With ωB97M-V/C-PCM//B3LYP-D4 with no outer waters, we obtain for the aqueous half-reaction [Sn(C6H4O2)(OH)2(H2O)2] + 2 H⁺ + 2 e⁻ ⇌ [Sn(C6H4O2)(H2O)2] + 2 H2O (ligand, in any protonation state: catecholate) (remark: the same calculation in ωB97M-V/SMD missed its lab check) a standard potential E° vs. SHE of 0.32 V.
Calculations on the aqueous half-reaction [VO(OH)2(H2O)2] + H2O + H⁺ + e⁻ ⇌ [V(OH)3(H2O)3] with ωB97M-V/C-PCM//B3LYP-D4 with no outer waters (remark: the same calculation in ωB97M-V/SMD missed its lab check) yield a standard potential E° vs. SHE of 0.21 V.
With r²SCAN-D4/SMD//B3LYP-D4 with 12 explicit outer waters, we obtain for the aqueous half-reaction [SbF(OH)5]⁻ + 2 H⁺ + 2 e⁻ ⇌ [SbF(OH)3]⁻ + 2 H2O (remark: the method's mean absolute error on like measurements is 0.30 V) a standard potential E° vs. SHE of 0.38 V.
Calculations on the aqueous half-reaction [Ru(NH2OH)(H2O)5]³⁺ + e⁻ ⇌ [Ru(NH2OH)(H2O)5]²⁺ (ligand, in any protonation state: hydroxylamine) with r²SCAN-D4/SMD//B3LYP-D4 with 12 explicit outer waters (remark: the method's mean absolute error on like measurements is 0.30 V) yield a standard potential E° vs. SHE of -0.03 V.
With ωB97M-V/SMD//B3LYP-D4 with no outer waters and a literature proton hydration energy, we obtain for the aqueous half-reaction [Ru(C3H4N2)(H2O)5]³⁺ + e⁻ ⇌ [Ru(C3H4N2)(H2O)5]²⁺ (ligand, in any protonation state: pyrazole) (remark: this method missed its lab check; the method's mean absolute error on like measurements is 0.49 V) a standard potential E° vs. SHE of 1.03 V.
Calculations on the aqueous half-reaction [Ru(C2H3O2)(H2O)5]²⁺ + e⁻ ⇌ [Ru(C2H3O2)(H2O)5]⁺ (ligand, in any protonation state: acetate) with LC-ωPBE-D3(BJ)/SMD//B3LYP-D4 with no outer waters and a literature proton hydration energy (remark: the same calculation in ωB97M-V/SMD missed its lab check; the method's mean absolute error on like measurements is 0.44 V) yield a standard potential E° vs. SHE of 0.31 V.
With ωB97M-V/SMD//B3LYP-D4 with 12 explicit outer waters, we obtain for the aqueous half-reaction [Sn(OH)(H2O)5]³⁺ + 2 e⁻ ⇌ [Sn(OH)(H2O)3]⁺ + 2 H2O (remark: the method's mean absolute error on like measurements is 0.19 V) a standard potential E° vs. SHE of 0.17 V.
Calculations on the aqueous half-reaction [MoOF4(OH)]⁻ + H⁺ + e⁻ ⇌ [MoOF4(H2O)]⁻ with PBE0-D3(BJ)/SMD//B3LYP-D4 with no outer waters (remark: the same calculation in ωB97M-V/SMD missed its lab check; the method's mean absolute error on like measurements is 0.38 V) yield a standard potential E° vs. SHE of 0.80 V.
With r²SCAN-D4/SMD//B3LYP-D4 with no outer waters and a literature proton hydration energy, we obtain for the aqueous half-reaction [VOCl2(H2O)3]⁺ + e⁻ ⇌ [VOCl2(H2O)3] (remark: the same calculation in ωB97M-V/SMD missed its lab check; the method's mean absolute error on like measurements is 0.26 V) a standard potential E° vs. SHE of 1.43 V.
Calculations on the aqueous half-reaction [MoOF4(OH)]²⁻ + H⁺ + e⁻ ⇌ [MoF4(OH)2]²⁻ with PBE0-D3(BJ)/SMD//B3LYP-D4 with 12 explicit outer waters (remark: the method's mean absolute error on like measurements is 0.19 V) yield a standard potential E° vs. SHE of -0.25 V.
Calculations on the aqueous half-reaction [MoO2F2(H2O)2] + H⁺ + e⁻ ⇌ [MoOF2(OH)(H2O)2] with PBE0-D3(BJ)/SMD//B3LYP-D4 with no outer waters (remark: the same calculation in ωB97M-V/SMD missed its lab check; the method's mean absolute error on like measurements is 0.38 V; a structure keeps a stray imaginary mode) yield a standard potential E° vs. SHE of 0.09 V.
Calculations on the aqueous half-reaction [MoOF4(HF)] + H⁺ + e⁻ ⇌ [MoF5(H2O)] with r²SCAN-D4/SMD//B3LYP-D4 with no outer waters (remark: the same calculation in ωB97M-V/SMD missed its lab check; the method's mean absolute error on like measurements is 0.26 V) yield a standard potential E° vs. SHE of 0.07 V.